{"formula": "Mo4BSi", "sg": "No. 124", "case": "(101) slab, d_slab = 9.2 Å", "xc": "r2SCAN+SOC", "surface energy [J/m2]": 2.67}
{"formula": "TiPd8", "sg": "No. 139", "case": "(001) slab, d_slab = 5.8 Å", "xc": "MEAM (force field)", "surface energy [J/m2]": 2.03}
{"formula": "Ta4MoCr", "sg": "No. 123", "case": "(110) slab, d_slab = 11.2 Å", "xc": "HSE03", "remark": "doubtful: it includes the strain energy of another functional's geometry", "surface energy [J/m2]": 2.73}
{"formula": "Au", "sg": "R-3m", "case": "(0001) surface, 21.4 Å film", "xc": "optPBE-vdW", "surface energy [J/m2]": 0.88, "measured": "Au (Fm-3m): mean surface energy = 1.39 J/m² (at melting point)"}
{"formula": "Cu2NiO3", "sg": "No. 59", "case": "(100) slab, d_slab = 5.9 Å", "xc": "HSE06", "remark": "not the ground state; doubtful: it includes the strain energy of another functional's geometry", "surface energy [J/m2]": 1.09}
{"formula": "TiMn2O6", "sg": "No. 162", "case": "(10-10) slab, d_slab = 12.4 Å", "xc": "r2SCAN", "remark": "not the ground state", "surface energy [J/m2]": 2.05}
{"formula": "Heusler ZrNi2In", "sg": "No. 225", "case": "(110) slab, d_slab = 8.8 Å", "xc": "PET-MAD-S 1.6 (machine-learned potential)", "surface energy [J/m2]": 1.64}
{"formula": "HfZrCSi", "sg": "No. 123", "case": "(110) slab, d_slab = 10.0 Å", "xc": "MS-B86bl", "remark": "doubtful: it includes the strain energy of another functional's geometry", "surface energy [J/m2]": 0.85}
{"formula": "Pt4PdNi5", "sg": "No. 123", "case": "(110) slab, d_slab = 7.6 Å", "xc": "MACE-MPA-0 (machine-learned potential)", "surface energy [J/m2]": 1.93}
{"formula": "Mg3ZnAl", "sg": "No. 12", "case": "(100) slab, d_slab = 10.4 Å", "xc": "rev-vdW-DF2", "remark": "doubtful: it includes the strain energy of another functional's geometry", "surface energy [J/m2]": 0.73}
{"formula": "Rb2KRhCl6", "sg": "No. 164", "case": "(11-20) slab, d_slab = 10.5 Å", "xc": "vdW-DF-cx", "remark": "doubtful: it includes the strain energy of another functional's geometry", "surface energy [J/m2]": 0.20}
{"formula": "Ca6Sn2O", "sg": "Fm-3m", "case": "(111) surface, 22.5 Å film", "xc": "PBEsol+D3(BJ)", "remark": "doubtful: it includes the strain energy of another functional's geometry", "surface energy [J/m2]": 1.17}
{"formula": "AuInSb", "sg": "No. 156", "case": "(11-20) slab, d_slab = 6.1 Å", "xc": "PET-OMAD-S (machine-learned potential)", "surface energy [J/m2]": 0.56}
{"formula": "BaCa2Mg2Sn2", "sg": "No. 166", "case": "(10-11) slab, d_slab = 4.3 Å", "xc": "HSE06", "remark": "doubtful: it includes the strain energy of another functional's geometry", "surface energy [J/m2]": 0.76}
{"formula": "Mg6RhAg", "sg": "No. 139", "case": "(100) slab, d_slab = 9.1 Å", "xc": "r2SCAN", "surface energy [J/m2]": 0.99}
{"formula": "Sc3TeSe", "sg": "No. 11", "case": "(010) slab, d_slab = 3.9 Å", "xc": "r2SCAN", "surface energy [J/m2]": 0.84}
{"formula": "Ti4RuAg", "sg": "No. 123", "case": "(110) slab, d_slab = 6.4 Å", "xc": "HSE06", "remark": "doubtful: it includes the strain energy of another functional's geometry", "surface energy [J/m2]": 2.25}
{"formula": "Sc3AsSe2", "sg": "No. 12", "case": "(010) slab, d_slab = 11.5 Å", "xc": "vdW-DF2", "remark": "doubtful: it includes the strain energy of another functional's geometry", "surface energy [J/m2]": 1.03}
{"formula": "Fe4Ge", "sg": "I4/m", "case": "(110) surface, 4.4 Å film", "xc": "HSE06", "remark": "doubtful: it includes the strain energy of another functional's geometry", "surface energy [J/m2]": 2.39}
{"formula": "Ru3Ir", "sg": "No. 187", "case": "(11-20) slab, d_slab = 5.4 Å", "xc": "r2SCAN", "surface energy [J/m2]": 3.56}
{"formula": "KNOF2", "sg": "No. 62", "case": "(100) slab, d_slab = 13.8 Å", "xc": "PBEsol", "surface energy [J/m2]": 0.17}
{"formula": "Au4Ag", "sg": "No. 12", "case": "(110) slab, d_slab = 6.9 Å", "xc": "rMS-RPBEl", "remark": "doubtful: it includes the strain energy of another functional's geometry", "surface energy [J/m2]": 1.03}
{"formula": "Ta8V", "sg": "No. 139", "case": "(100) slab, d_slab = 9.7 Å", "xc": "PBEsol", "surface energy [J/m2]": 2.66}
{"formula": "La2Cu2Ga", "sg": "No. 71", "case": "(100) slab, d_slab = 6.4 Å", "xc": "HSE06", "remark": "doubtful: it includes the strain energy of another functional's geometry", "surface energy [J/m2]": 0.97}
{"formula": "MoMnAs", "sg": "No. 216", "case": "(110) slab, d_slab = 11.9 Å", "xc": "r2SCAN", "remark": "doubtful", "surface energy [J/m2]": 1.91}
{"formula": "Fe2Pd8Au", "sg": "No. 12", "case": "(110) slab, d_slab = 11.2 Å", "xc": "EAM (force field)", "surface energy [J/m2]": 1.78}
{"formula": "Rb2K2BeAs2", "sg": "No. 166", "case": "(11-20) slab, d_slab = 8.5 Å", "xc": "PBEsol", "surface energy [J/m2]": 0.32}
{"formula": "Ca2ZnNAs", "sg": "No. 11", "case": "(010) slab, d_slab = 3.8 Å", "xc": "WC", "remark": "doubtful: it includes the strain energy of another functional's geometry", "surface energy [J/m2]": 1.01}
{"formula": "Rb2KTcO4", "sg": "No. 82", "case": "(100) slab, d_slab = 9.5 Å", "xc": "SevenNet-l3i5 (machine-learned potential)", "surface energy [J/m2]": 0.23}
{"formula": "MoIrAl", "sg": "No. 74", "case": "(001) slab, d_slab = 11.2 Å", "xc": "GAM", "surface energy [J/m2]": 2.52}
{"formula": "Ag2AlF5", "sg": "Immm", "case": "(010) surface, 14.0 Å film", "xc": "AM05", "remark": "doubtful: it includes the strain energy of another functional's geometry", "surface energy [J/m2]": 0.55}
{"formula": "YZnNiGe2", "sg": "No. 119", "case": "(100) slab, d_slab = 6.0 Å", "xc": "r2SCAN", "surface energy [J/m2]": 1.40}